r²SCAN+D3(BJ) gives ZnHfN2 in I-42d, tetragonal (remark: without LO-TO splitting) a highest-frequency Γ mode without LO–TO splitting of 758 cm⁻¹. PBEsol+DMFT predicts that V4B2SnGe in P-6m2 has a largest local d moment surviving at long times in the paramagnet of 0.178 μB, a largest instantaneous d-shell moment m_inst of 1.835 μB and a quasiparticle mass enhancement of 1.226. hybrid DFT (HSE06) gives TiNb2Sb in P4_2/mmc, tetragonal a DOS within ~0.2 eV of E_F of 0.732 states/eV per atom. PET-OMat-S (machine-learned potential) gives W2Co3Al in Cmmm, orthorhombic ((001) in-plane biaxial strain of -3.6%, no out-of-plane cell relaxation) a strain energy of 58.94 meV/atom and an average in-plane stress (σ_xx + σ_yy)/2 (tensile > 0) of -22.59 GPa. hybrid DFT (HSE06) gives TaWSiC3 in P3m1, trigonal a formation enthalpy of 0.2 eV per atom. Stillinger-Weber (force field) predicts that Cd2SSe in P-4m2, tetragonal ((110) plane strained biaxially by +4.5%) has a cell volume per atom of 28 Å³ per atom. HSE06+BSE gives AlB2N3 in I-4m2, tetragonal ((110) in-plane biaxial strain of +2.25%, no out-of-plane cell relaxation) a binding energy of the first direct exciton of 0.311 eV and a refractive index at λ = 589 nm from the Bethe–Salpeter equation of 2.196. optB88-vdW predicts that NaLiNb2S4 in P-3m1, trigonal has a C13 of 40.07 GPa, a C33 of 144.0 GPa, a C44 of 49.86 GPa, a Poisson's ratio (Voigt–Reuss–Hill average) of 0.227, a polycrystalline longitudinal elastic wave velocity v_l of 6.177 km/s and a polycrystalline transverse sound velocity of 3.671 km/s. DFT (PBEsol) gives HfIr2In in I4/mmm a lowest q = 0 optical phonon frequency ν_opt (minus sign if imaginary) of 119.3 cm⁻¹, a phonon-limited basal-plane resistivity at room temperature of 29.83 uOhm cm, a c-axis ρ_e-ph at room temperature of 2.959 uOhm cm, an e-ph coupling constant of 0.167 and an average distance an electron travels between collisions at room temperature of 23.00 nm. hybrid DFT (HSE06) predicts that WMoO6 in R3m, rhombohedral (external pressure of 6 GPa) has a relative change in volume ΔV/V_0 of -3.772 %. PET-MAD-S 1.6 (machine-learned potential) predicts that Ca3PdAg2 in P4/mmm, tetragonal has a lowest q = 0 optical phonon frequency ν_opt (minus sign if imaginary) of 59.36 cm⁻¹. r²SCAN+rVV10+SOC gives CaGaAlS4 in P4/nbm, tetragonal a hole eff. mass (directional harmonic avg.) of 0.781 m₀. DFT (r2SCAN) predicts that InBiO4 in P2/c, monoclinic ((001) plane strained biaxially by +3%) has a strain energy of 15.99 meV/atom and an average in-plane stress (σ_xx + σ_yy)/2 (tensile > 0) of 6.203 GPa. DFT (r2SCAN) gives Al4CN2O in I-42m, tetragonal (external pressure of 3 GPa) a relative change in volume ΔV/V_0 of -1.531 %. LDA (VWN) gives VTaCSe2 in P3m1, trigonal ((11-20) plane strained biaxially by +1.5%) a DOS within ~0.2 eV of E_F of 0.235 states/eV per atom. hybrid DFT (HSE06) predicts that VWMo2Si8 in Pmmm, orthorhombic has a DOS within ~0.4 eV of E_F of 0.211 states/eV per atom. DFT (LDA) gives WVS3Se in P3m1, trigonal ((0001) plane strained biaxially by +0.5%) a DOS within ~0.2 eV of E_F of 0.428 states/eV per atom, a spin polarization around the Fermi energy of -33.45 % and a max. atomic spin moment m_s of 0.508 μB. DFT (r2SCAN) gives In2Al2PAs3 in R3m, rhombohedral a cell parameter a of 4.128 Å, a c of 40.54 Å, a mass per unit volume of 4.490 g/cm³ and a mean nearest-neighbour (NN) spacing of 2.494 Å. DFT (r2SCAN) predicts that Ga3AlP2Sb2 in R3m, rhombohedral (uniaxial strain ∥ [11-20]: -2.4%) has a cell parameter a of 4.111 Å, a c of 40.44 Å, a mass per unit volume of 4.634 g/cm³, a mean nearest-neighbour (NN) spacing of 2.451 Å, a min. Ga–1NN distance of 2.368 Å and a distance from Ga to its farthest first-shell neighbor of 2.654 Å. r²SCAN+rVV10 predicts that Y4RuZn3 in P4/mmm, tetragonal (keeping the Y4RuCu3 lattice) has a DOS within ~0.2 eV of E_F of 0.749 states/eV per atom. DFT (r2SCAN) gives RbBr2 in C2/m, monoclinic a computed bandgap energy of 2.1 eV. DD-r²SCANH predicts that Pb4CdSTe4 in R-3m, rhombohedral has a computed min. direct gap of 1.158 eV. DFT (PBEsol) predicts that SrLaCo2N2 in P-4m2, tetragonal has a lowest q = 0 optical phonon frequency ν_opt (minus sign if imaginary) of 97.08 cm⁻¹. DFT (PBEsol) predicts that ScAgSe2 in R3m (+1.5% uniaxial strain along [0001]) has a cell volume per atom of 23 Å³ per atom. HLE17 predicts that Zn2SSe in P-4m2, tetragonal ((001) plane strained biaxially by +0.8%) has a computed bandgap energy of 2.6 eV. HSE12 gives Zr2Fe2Al in Immm, orthorhombic (uniaxial strain ∥ [100]: -3%) a computed bandgap energy of 0.0 eV. optPBE-vdW predicts that In3AlP2Sb2 in Pmm2 has a formation enthalpy of -0.2 eV per atom. DFT (r2SCAN) predicts that MgZnTe2 in I-42d, tetragonal has a ⟨ε_∞⟩ of 6.210, an orientationally averaged refractive index in the long-wavelength limit of 2.492 and a birefringence n_∥ − n_⊥ relative to the optic axis of 0.016. SOGGA gives BeCd2ZnTe4 in R3m, rhombohedral a cell volume per atom of 29 Å³ per atom. DFT (PBEsol) gives CoPt3 in I4/mmm, tetragonal a formation enthalpy of 0.0 eV per atom. DFT (PBEsol) predicts that Au2In2Sb in P-3m1 has a lowest q = 0 optical phonon frequency ν_opt (minus sign if imaginary) of 50.62 cm⁻¹. DFT (PBEsol) gives Zr2TiAu in P4/mmm, tetragonal a direction-averaged ρλ of 14.24 10⁻¹⁶ Ω m², a ρλ figure of merit for basal-plane transport of 11.52 10⁻¹⁶ Ω m², a ρλ figure of merit for c-axis transport of 26.98 10⁻¹⁶ Ω m², a Poisson's ratio (Voigt–Reuss–Hill average) of 0.351, a polycrystalline longitudinal elastic wave velocity v_l of 4.439 km/s and a polycrystalline transverse sound velocity of 2.127 km/s.